Calculated properties

Crystal; System; Theory; Remark; Fermi contact hyperfine parameter a of ¹¹⁵In [MHz]; b(¹¹⁵In) (A∥ = a + 2b) [MHz]
c-diindium trioxide; Sn replacing In complexed with N replacing O, charge +1, spin 1/2, on the In site with 6 O at a mean 2.18 Å, about C1 symmetry, nucleus: In with 5 O at 2.09 to 2.24 Å and 1 N at 2.51 Å, 2.51 Å from the atom with the most spin; PBEsol on HSE06 geometries; the isotropic part lacks core polarization; -157; 10.6